{"compound": "InSc5N5Sb", "space_group": "P3m1, no. 156", "system": "Zn replacing Sc (Zn_Sc) (site 5 of 5), substitution level 1/15", "method": "PBE", "remark": "doubtful: it includes the strain energy of another functional's geometry", "substitution energy E_sub [eV]": 4.02}
{"compound": "LaPd2Ge2(100) surface", "space_group": "I4/mmm, no. 139", "system": "slab thickness = 8.7 Å", "method": "PBEsol", "surface energy σ [J m-2]": 1.32}
{"compound": "anatase titanium(IV) oxide(110) surface", "space_group": "I4_1/amd, no. 141", "system": "slab thickness = 4.0 Å", "method": "MACE-MPA-0 (machine-learned potential)", "surface energy σ [J m-2]": 1.31, "experiment": "TiO2 (anatase, I41/amd): mean surface energy = 0.74 J/m² (anhydrous surface)"}
{"compound": "Au2S3 (digold trisulfide)", "space_group": "Fdd2, no. 43", "system": "(010) face, slab thickness = 7.2 Å", "method": "HSE06@PBE", "calculated electronic band gap [eV]": 1.03}
{"compound": "ordered In0.5Al0.5N(11-20) surface", "space_group": "P3m1, no. 156", "system": "slab thickness = 6.7 Å", "method": "PBEsol+D3", "remark": "doubtful: it includes the strain energy of another functional's geometry", "surface energy σ [J m-2]": 1.78}
{"compound": "6H-carborundum", "system": "Ga replacing Si (Ga_Si) (site 1 of 3), dopant: Ga, 16.7%", "method": "HSE06", "remark": "doubtful", "net magnetic moment of the simulation cell (spin only) [Bohr magnetons]": 0.271, "maximum local spin moment [Bohr magnetons]": 0.124}
{"compound": "ordered W0.5Mo0.5S1.5Se0.5", "space_group": "Cm, no. 8", "system": "isolated sheet, thickness of 2 layers", "method": "PBE+D3(BJ)", "CBM effective mass [m_e]": 0.67}
{"compound": "CuAu(010) surface", "space_group": "C2/m, no. 12", "system": "slab thickness = 9.6 Å", "method": "PBE", "mean nearest-neighbour distance [Å]": 2.670, "vertical distance between the film's topmost and bottommost nuclei [Å]": 8.125, "smallest interatomic separation [Å]": 2.578}